DFT results

r2SCAN on r2SCAN+rVV10 geometries predicts that a C atom (in C4H13HfN2O; bonded to 3 H and N; one of 4 alike) of the adsorbed product of the step O-Hf(NMe2)3* + H2O → O-Hf(NMe2)2(OH)* + HNMe2 (earlier: Hf(NMe2)4 binds at O-H and loses NMe2 as HNMe2) on amorphous InGaZnO4 with 6.9 OH per nm² (coverage 0.86 per nm²) (remark: one small patch, and a learned potential made the glass; the surface is metastable, as it has a lower form; the product may have lower forms) has a ground-state QTAIM charge of C of 0.39 e, a final-state partial charge on C from Bader analysis, including the charge of the core hole of -0.73 e, a core-hole-induced increase in the adsorbate's Bader electron count (overestimates CT) of 0.15 and a range (max − min) of C 1s shifts over like atoms in the initial-state approximation of 0.67 eV.

DFT (r2SCAN) gives Ru in P6₃/mmc (pure shear stress on the (101̄1) plane in the [1̄21̄0] direction) a normal strain ε_n across the shear plane at γ = 1.4% of 0.0 %, a normal strain ε_n across the shear plane at γ = 3.5% of 0.1 %, a normal strain ε_n across the shear plane at γ = 7% of 0.4 % and a normal strain ε_n across the shear plane at γ = 10.5% of 0.8 %.

PBEsol ΔSCF on r2SCAN+rVV10 geometries predicts that a C atom (in C8H13Pt; bonded to H and 2 C, and to 3 Ta of the surface) of reacted Pt(MeCp)Me3 (split into C8H13Pt (on Ta) and CH3 (on Ta)) on uncovered (110) face of tantalum (at a coverage of 0.81/nm²) (remark: not checked against measurements; other products may be lower) has a core-level C 1s binding-energy shift (relative to C bonded to H, 2 C and Pt in gaseous Pt(MeCp)Me3, a mean over 2 such atoms, after adding the adsorbate-free surface's work function) of -1.09 eV.

PBEsol on HSE06 geometries gives a Lu-on-Hf substitution adjacent to a Nb-on-Hf substitution (LuHf–NbHf) in monoclinic HfO₂ (charge -1, spin 1/2, about C1 symmetry, nucleus: Hf with 7 O at 2.04 to 2.24 Å, 3.41 Å from the atom with the most spin) a site spin magnetisation (Voronoi-cell integration) of 0.010 electrons.

r2SCAN+rVV10 predicts that the reaction Ca-O + NH3 → Ca-NH2 + H-O of one molecule with one Ca-O bond in a-CaMgSi₂O₆ (at one 2.38 Å bond chosen for a low-lying TS, where the attacked Ca has 5 O neighbors and the leaving O has 1 Si and 3 Ca, at 112°, 118° and 136° to the bond) (remark: this method missed its lab check on reaction energies; a learned potential made the glass; other bonds change too; the search is unsure in glasses with a metal) has a reaction energy ΔE referenced to the isolated molecule and the bare glass, negative if favorable of 0.63 eV.

LAK on r2SCAN geometries predicts that an O atom (bonded to 1 Ga and 2 Zn; 3.87 Å from the defect) at interstitial H (charge -1; as a hydroxyl; nearest metals Ga at 2.3 Å, Zn at 2.5 Å, In at 2.6 Å, In at 2.8 Å and Zn at 2.8 Å) in a-InGaZnO (In:Ga:Zn = 3:1:2) (remark: such values missed their lab check; a learned potential made the glass; it may ionize in a larger cell; metals trap two of the electrons, and in HSE06 such forms are almost never as stable as charge +1) has a ¹⁷O quadrupole coupling constant (C_Q) of 3.86 MHz.

hybrid DFT (HSE06) gives a Zn vacancy near the amorphous HfO₂/amorphous InGaZn₄O₇ interface (2.2 Å from interface 1 on the amorphous InGaZn₄O₇ side) (remark: one site in one model; the defect moves or rebonds away from this site; includes a wider rearrangement of the stack; this method missed its lab check) a (+2/+1) charge transition level above the VBM of amorphous InGaZn₄O₇ of 1.10 eV.

DFT (r2SCAN) predicts that a Zr-on-Ga substitution (ZrGa) in 3C-GaP (net charge +1 e) (remark: such values missed their lab check, which had only other elements; one k-point can split like atoms by about 0.3 eV) has an initial-state P 2p core-level binding-energy shift relative to the perfect crystal, averaged over 4 atoms 2.5 Å from the defect center of 0.08 eV, an initial-state Ga 2p core-level binding-energy shift relative to the perfect crystal, averaged over 12 atoms 3.9 Å from the defect center of 0.35 eV and an initial-state P 2p core-level binding energy shift relative to the pristine crystal for an atom 4.5 Å from the defect center of 0.29 eV.